DFT (r2SCAN) predicts that BaPdAgGe2 [I-4m2] has an interband ε2 (3 eV) of 8.5 and an interband ε2 (5 eV) of 6.0.
DFT (r2SCAN) predicts that the Pt-Ga-Sn compound Pt₂GaSn [P6̄m2] has an interband ε2 (3 eV) of 9.8 and an interband ε2 (5 eV) of 9.6.
DFT (r2SCAN) gives the Sr-Ag-Au-Zn compound Sr₂Ag₄AuZn₃ [P4̄m2] an interband ε2 (3 eV) of 2.9 and an interband ε2 (5 eV) of 3.6.
DFT (r2SCAN) gives the Nb-Co-Rh-Cu compound NbCoRhCu [F4̄3m] an interband ε2 (3 eV) of 26 and an interband ε2 (5 eV) of 9.7.
DFT (r2SCAN) gives CuZnF₆ (copper zinc fluoride) [R3̄] an interband ε2 (0.5 eV) of 6.0, an interband ε2 (0.75 eV) of 4.6, an interband ε2 (1 eV) of 3.1, an interband ε2 (1.25 eV) of 1.8, an interband ε2 (1.5 eV) of 2.0 and an interband ε2 (2 eV) of 8.4.
DFT (r2SCAN) predicts that the Ca-La-Cu-Al compound CaLa₂Cu₂Al₇ [R3̄m] has an interband ε2 (0.5 eV) of 42, an interband ε2 (0.75 eV) of 40, an interband ε2 (1 eV) of 40, an interband ε2 (1.25 eV) of 35, an interband ε2 (1.5 eV) of 37 and an interband ε2 (2 eV) of 29.
DFT (r2SCAN) gives the Tb-Tc compound TbTc₂ [P6₃/mmc] an interband ε2 (3 eV) of 18 and an interband ε2 (5 eV) of 7.8.
DFT (r2SCAN) gives Rh2PtInB [P4/mmm] an interband ε2 (0.5 eV) of 18, an interband ε2 (0.75 eV) of 23, an interband ε2 (1 eV) of 37, an interband ε2 (1.25 eV) of 39, an interband ε2 (1.5 eV) of 36 and an interband ε2 (2 eV) of 30.
DFT (r2SCAN) gives the Yb-Pd-Ga compound Yb₂Pd₃Ga₉ [C2/c] an interband ε2 (0.5 eV) of 42, an interband ε2 (0.75 eV) of 47, an interband ε2 (1 eV) of 41, an interband ε2 (1.25 eV) of 38, an interband ε2 (1.5 eV) of 38 and an interband ε2 (2 eV) of 36.
DFT (r2SCAN) predicts that Sc₄Ir₇Ge₆ (scandium iridium germanide) [Im3̄m] has an interband ε2 (3 eV) of 23 and an interband ε2 (5 eV) of 9.3.
DFT (r2SCAN) gives the Nb-Rh-Pt compound Nb₂Rh₅Pt₅ [C2/m] an interband ε2 (3 eV) of 26 and an interband ε2 (5 eV) of 6.8.
DFT (r2SCAN) predicts that the Zr-Ni compound Zr₃Ni [Cmcm] has an interband ε2 (3 eV) of 16 and an interband ε2 (5 eV) of 9.2.
r2SCAN+rVV10 predicts that Rb₂PdI₆ (rubidium palladium iodide) [Fm3̄m] has an interband ε2 (0.5 eV) of 0.10, an interband ε2 (0.75 eV) of 3.5, an interband ε2 (1 eV) of 6.0, an interband ε2 (1.25 eV) of 13, an interband ε2 (1.5 eV) of 12 and an interband ε2 (2 eV) of 2.4.
DFT (r2SCAN) predicts that Cu₃SF₂ [Imm2] has an interband ε2 (3 eV) of 3.3 and an interband ε2 (5 eV) of 5.1.
DFT (r2SCAN) predicts that LaNiPtSb₂ (lanthanum nickel platinum antimonide) [P4/nmm] has an interband ε2 (0.5 eV) of 58, an interband ε2 (0.75 eV) of 47, an interband ε2 (1 eV) of 30, an interband ε2 (1.25 eV) of 18, an interband ε2 (1.5 eV) of 21 and an interband ε2 (2 eV) of 16.
r2SCAN+rVV10 predicts that Sc₃BiSb₂ (scandium bismuth antimonide) [Immm] has an interband ε2 (3 eV) of 15 and an interband ε2 (5 eV) of 7.6.
DFT (r2SCAN) gives Y₂GaSi₂ (yttrium gallium silicide) [P4/mbm] an interband ε2 (3 eV) of 19 and an interband ε2 (5 eV) of 8.2.
DFT (r2SCAN) predicts that MoMnIrGe [F-43m] has an interband ε2 (0.5 eV) of 17, an interband ε2 (0.75 eV) of 9.0, an interband ε2 (1 eV) of 25, an interband ε2 (1.25 eV) of 17, an interband ε2 (1.5 eV) of 16 and an interband ε2 (2 eV) of 24.
DFT (r2SCAN) predicts that Ba2Au2In [Cmmm] has an interband ε2 (0.5 eV) of 43, an interband ε2 (0.75 eV) of 33, an interband ε2 (1 eV) of 23, an interband ε2 (1.25 eV) of 16, an interband ε2 (1.5 eV) of 12 and an interband ε2 (2 eV) of 8.5.
DFT (r2SCAN) gives Cu₂SnP (copper tin phosphide) [Pmmn] an interband ε2 (0.5 eV) of 91, an interband ε2 (0.75 eV) of 70, an interband ε2 (1 eV) of 57, an interband ε2 (1.25 eV) of 47, an interband ε2 (1.5 eV) of 30 and an interband ε2 (2 eV) of 21.
DFT (r2SCAN) gives the Ti-Ni-Rh compound Ti₄Ni₃Rh [R3̄m] an interband ε2 (3 eV) of 24 and an interband ε2 (5 eV) of 11.
DFT (r2SCAN) predicts that Y3NiPd2In3 [P-62m] has an interband ε2 (3 eV) of 12 and an interband ε2 (5 eV) of 6.8.
DFT (r2SCAN) gives the Mg-Zn compound Mg₂Zn [Pnma] an interband ε2 (0.5 eV) of 121, an interband ε2 (0.75 eV) of 87, an interband ε2 (1 eV) of 66, an interband ε2 (1.25 eV) of 54, an interband ε2 (1.5 eV) of 38 and an interband ε2 (2 eV) of 19.
DFT (r2SCAN) predicts that the Y-Co-Sn compound Y₂CoSn₆ [Cmmm] has an interband ε2 (0.5 eV) of 58, an interband ε2 (0.75 eV) of 35, an interband ε2 (1 eV) of 24, an interband ε2 (1.25 eV) of 21, an interband ε2 (1.5 eV) of 24 and an interband ε2 (2 eV) of 26.